Calculated properties

Crystal; System; Method; Remark; Result
CHF3 adsorbed on TiN(111) terminated by a complete O layer on the sites of the next N layer; 1.08 intact molecules per nm²; rev-vdW-DF2; "not checked against measurements; an idealized termination"; adsorption energy (negative if bound) -0.17 eV
substitutional NH on the S site in a freestanding 2H-WS2 monolayer; -; HSE06; "a lower bound, as the guest's own compounds aren't counted; not checked against measurements"; "formation energy in the neutral charge state in the W-rich limit, with N and H referenced to gas-phase N2 and H2, respectively -1.24 eV; formation energy in the neutral charge state in the S-rich limit, with N and H referenced to gas-phase N2 and H2, respectively 0.13 eV"
Ru(acac)2(CO)2 adsorbed on Ru/Si-terminated CsCl-type RuSi(110); acac: acetylacetonate; rev-vdW-DF2; -; "d(C_ads–Ru_surf), shortest 2.02 Å; d(O_ads–Ru_surf), shortest 2.18 Å; maximum C–C bond distance in the adsorbate 1.51 Å; longest Ru-O bond length in the adsorbate 2.09 Å; longest C-O bond length in the adsorbate 1.29 Å; longest Ru-C bond length in the adsorbate 2.00 Å"
bare Ge(100), with buckled dimers (p(2×2)); "Si atom (in H2ISi; bonded to 2 H and I, and to Ge of the surface) of reacted SiH2I2 (split into H2ISi (on Ge) and I (on Ge)), coverage 0.78 per nm²"; PBEsol ΔSCF on r2SCAN+rVV10 geometries; "not checked against measurements; other products may be lower; less sure, as electrons probably drifted into a level that the hole pulls down"; chemical shift of the silicon 2p3/2 binding energy relative to Si with 2 H and 2 I neighbours in SiH2I2 vapour -2.46 eV
adsorbed layer of Si atoms on Co(0001); cell cross-section 0.85 nm^2; rev-vdW-DF2; at best metastable in rev-vdW-DF2; "work function of the adsorbate-covered surface at 16.5 per nm² 4.86 eV; average QTAIM (Bader) charge per adsorbate at 16.5 nm⁻² 0.13 e"
InGaZnO4 in the amorphous state; "Ga atom (with a share of the trapped electrons; neighbours O at 1.94, 1.94, 1.96 and 2.03 Å; nearest metal Ga at 2.49 Å; 2.66 Å from the defect) at an O vacancy holding one H (charge -1; as H on metal; the missing O was bonded to 2 Ga and 1 Zn; nearest metals Ga at 1.9 Å, Zn at 2.1 Å, Ga at 2.7 Å, Ga at 3.1 Å and Zn at 3.4 Å)"; r2SCAN ΔSCF; "not checked against measurements; a learned potential made the glass; it may ionize in a larger cell; metals trap two of the electrons, and in HSE06 such forms are almost never as stable as charge +1; without the cell's charged background, about 0.2 eV higher per unit of positive charge"; Ga 2p XPS binding energy shift vs. the mean over Ga atoms in the defect-free film -0.76 eV
benzaldehyde adsorbed on amorphous SiO2 with 2.1 OSiMe3 and 2.1 OH per nm²; 0.69 intact molecules per nm²; r2SCAN+rVV10; "one small patch, and a learned potential made the glass; the surface is metastable, as it has a lower form; at best metastable, as a reacted form is lower in r2SCAN+rVV10"; "surface deformation energy 0.26 eV; energy cost of distorting the adsorbate from its free geometry to its adsorbed geometry 0.02 eV; interaction term of the adsorption energy, with adsorbate and surface in their deformed geometries -1.04 eV; nonlocal correlation contribution to the adsorption energy (dispersion) -0.47 eV"
Gd,Ce-codoped m-Hf0.5Zr0.5O2 (P21/c), 6.25% Gd and 3.12% Ce per cation site, compensating V_O on 1.56% of O sites; stress-free, Zr15Hf14Gd2CeO63 SQS supercell, one configuration; r2SCAN; not checked against measurements; relative energy (polar Pca2_1 phase = 0) -34.2 meV per formula unit